r2SCAN gives lead silicide (PbSi5) [Fmm2] (uniaxial ε_[100] = -3%, ε_⊥ = 0) a ⟨d_NN⟩ of 2.379 angstrom, a shortest Si–neighbor distance in the first coordination shell of 2.322 angstrom and a distance from silicon to the furthest atom in its first coordination sphere of 2.593 angstrom.
HSE06 gives Cs2SCl2Br4 [I4/mmm] (at the lattice parameters of Cs2SeCl2Br4) a ⟨d_NN⟩ of 2.730 angstrom and a mean distance d_avg of the 6 nearest atoms from the S site of 2.427 angstrom.
r2SCAN predicts that ordered AgSnSi0.5Ge0.5Se4 [C2] (-3% equibiaxial strain in (010), other strain components zero) has a ⟨d_NN⟩ of 2.413 angstrom, a shortest Ge–neighbor distance in the first coordination shell of 2.361 angstrom and a distance from germanium to the furthest atom in its first coordination sphere of 2.368 angstrom.
PBEsol predicts that intermetallic Fe2CoPd9 [P4/mmm] (+2.25% [001]/[100] shear strain) has a ⟨d_NN⟩ of 2.666 angstrom, a shortest Pd–neighbor distance in the first coordination shell of 2.662 angstrom and a distance from palladium to the furthest atom in its first coordination sphere of 2.740 angstrom.
HSE06 predicts that wurtzite GaP [P63mc] (+3.38% shear strain between [1-100] and [11-20]) has a ⟨d_NN⟩ of 2.350 angstrom, a shortest P–neighbor distance in the first coordination shell of 2.350 angstrom and a distance from phosphorus to the furthest atom in its first coordination sphere of 2.373 angstrom.
r2SCAN predicts that magnesium platinum boride (Mg2Pt4B) [Cmmm] (-3% equibiaxial strain in (001), other strain components zero) has a ⟨d_NN⟩ of 2.242 angstrom, a shortest Pt–neighbor distance in the first coordination shell of 2.023 angstrom and a distance from platinum to the furthest atom in its first coordination sphere of 2.105 angstrom.
r2SCAN gives AlB2-type TaB2 [P6/mmm] (on the lattice of MoB2) a ⟨d_NN⟩ of 1.966 angstrom and a mean distance d_avg of the 12 nearest atoms from the Ta site of 2.409 angstrom.
HSE06 gives GeSi2 [P-3m1] (+2.4% equibiaxial strain in (0001), other strain components zero) a ⟨d_NN⟩ of 2.402 angstrom, a shortest Ge–neighbor distance in the first coordination shell of 2.430 angstrom and a distance from germanium to the furthest atom in its first coordination sphere of 2.483 angstrom.
r2SCAN gives Co9B2Ge4 [I-42m] (+4.5% uniaxial strain along [001], other dimensions held) a ⟨d_NN⟩ of 2.185 angstrom, a shortest B–neighbor distance in the first coordination shell of 2.125 angstrom and a distance from boron to the furthest atom in its first coordination sphere of 2.229 angstrom.
HSE06 gives potassium cadmium tin iodide (K2CdSnI6) [R3] (+2% equibiaxial strain in (0001), other strain components zero) a ⟨d_NN⟩ of 3.111 angstrom, a shortest Cd–neighbor distance in the first coordination shell of 2.900 angstrom and a distance from cadmium to the furthest atom in its first coordination sphere of 3.273 angstrom.
PBEsol gives intermetallic Co5Ni4 [I4/mmm] (+1.5% [001]/[110] shear strain) a ⟨d_NN⟩ of 2.424 angstrom, a shortest Ni–neighbor distance in the first coordination shell of 2.424 angstrom and a distance from nickel to the furthest atom in its first coordination sphere of 2.480 angstrom.
HSE06 gives Pb5MgSe3Te3 [P3m1] (on the lattice of Pb5CdSe3Te3) a ⟨d_NN⟩ of 3.095 angstrom and a mean distance d_avg of the 6 nearest atoms from the Mg site of 2.906 angstrom.
r2SCAN+rVV10 predicts that TiZr2Se3Te3 [P3m1] (on the lattice of HfZr2Se3Te3) has a ⟨d_NN⟩ of 2.761 angstrom and a mean distance d_avg of the 6 nearest atoms from the Ti site of 2.630 angstrom.
PBEsol predicts that ytterbium manganese antimonide (YbMnSb2) [P4/nmm] (two-up, two-down spin sequence) has a ⟨d_NN⟩ of 2.859 angstrom.
r2SCAN gives ordered Mg0.5Zn0.5MoO4 [P2] (+0.75% [010]/[001] shear strain) a ⟨d_NN⟩ of 1.856 angstrom, a shortest Mo–neighbor distance in the first coordination shell of 1.776 angstrom and a distance from molybdenum to the furthest atom in its first coordination sphere of 1.893 angstrom.
PBEsol predicts that zirconium indium germanide (Zr2InGe) [P4/mmm] (at the lattice parameters of Ti2InGe) has a ⟨d_NN⟩ of 2.790 angstrom and a mean distance d_avg of the 12 nearest atoms from the Zr site of 2.879 angstrom.
rev-vdW-DF2 predicts that ZnTeSe2 [C2/m] (remark: doubtful) has a ⟨d_NN⟩ of 2.547 angstrom and a mean distance d_avg of the 2 nearest atoms from the Zn site of 2.449 angstrom.
PBEsol gives NbIr2Ru [Cmcm] (on the lattice of NbIr2Co) a ⟨d_NN⟩ of 2.659 angstrom and a mean distance d_avg of the 12 nearest atoms from the Ru site of 2.681 angstrom.
r2SCAN gives Zn3Hg4Se2Te5 [R3m] (+4.5% [1-100]/[0001] shear strain) a ⟨d_NN⟩ of 2.656 angstrom, a shortest Hg–neighbor distance in the first coordination shell of 2.652 angstrom and a distance from mercury to the furthest atom in its first coordination sphere of 2.835 angstrom.
r2SCAN predicts that pyrite-type PbO2 [Pa-3] (uniaxial ε_[001] = +4.5%, ε_⊥ = 0) has a ⟨d_NN⟩ of 2.199 angstrom, a shortest O–neighbor distance in the first coordination shell of 2.199 angstrom and a distance from oxygen to the furthest atom in its first coordination sphere of 2.267 angstrom.
r2SCAN gives intermetallic Ir4HgGa3 [P4/mmm] (at the lattice parameters of Ir4ZnGa3) a ⟨d_NN⟩ of 2.588 angstrom and a mean distance d_avg of the 8 nearest atoms from the Hg site of 2.669 angstrom.
r2SCAN+rVV10 predicts that tantalum tin platinum sulfide (TaSn2PtS8) [P2/m] (+1% equibiaxial strain in (001), other strain components zero) has a ⟨d_NN⟩ of 2.503 angstrom, a shortest Sn–neighbor distance in the first coordination shell of 2.556 angstrom and a distance from tin to the furthest atom in its first coordination sphere of 2.565 angstrom.
r2SCAN+D3(BJ) predicts that cinnabar-type HgSe [P3221] (at the lattice parameters of HgS) has a ⟨d_NN⟩ of 2.538 angstrom and a mean distance d_avg of the 2 nearest atoms from the Se site of 2.538 angstrom.
r2SCAN gives hafnium manganese chromium oxide (HfMnCrO6) [P312] (at the lattice parameters of TiMnCrO6) a ⟨d_NN⟩ of 1.876 angstrom and a mean distance d_avg of the 6 nearest atoms from the Hf site of 2.037 angstrom.